First-principles data

- BiNi₂GaO₆ (R3): PBEsol+DMFT maximum long-time d-shell magnetic moment in the paramagnetic phase 1.800 μ_B, largest instantaneous d-shell magnetic moment 1.869 μ_B
- ZnSc2GeO6 (P4/mmm), on the lattice of ZnIn2GeO6: PBEsol electronic DOS in a window of about ±0.2 eV centered on the Fermi energy 0.147 states/eV per atom
- Sn₃Se₄Te₂ (P3m1), at a pressure of 3 GPa: LDA electronic DOS in a window of about ±0.2 eV centered on the Fermi energy 0.439 states/eV per atom
- CrVZrN₃ (P3m1), +0.75% biaxial strain parallel to (0001): OFR2 (remark: doubtful) electronic DOS in a window of about ±0.2 eV centered on the Fermi energy 0.574 states/eV per atom, spin polarisation of the electronic states near the Fermi level -34.37 %, maximum local spin moment 2.440 μ_B
- V3Co (Pm-3n), +2% uniaxial strain along [110]: HSE06 strain energy Es 4.342 meV atom⁻¹, stress along the uniaxial loading direction (positive for tension) 5.812 GPa
- MnAg₂ (Pnma): PBEsol electronic DOS in a window of about ±0.4 eV centered on the Fermi energy 0.636 states/eV per atom, maximum local spin moment 3.762 μ_B
- TaAg₈ (I4/mmm): AM05 computed Eg 0.00 eV
- Hf₃CN₂ (C2/m), C2/m atomic arrangement with 44% mixed pairs: r2SCAN electronic DOS in a window of about ±0.4 eV centered on the Fermi energy 0.239 states/eV per atom, E − E(C2/m order, 50% unlike pairs) -2.172 meV atom⁻¹